Simulation summary

Task: estimate the BLYP result for MgPbCdCuTe4 [P2/m].
Answer: computed Eg 0.00 eV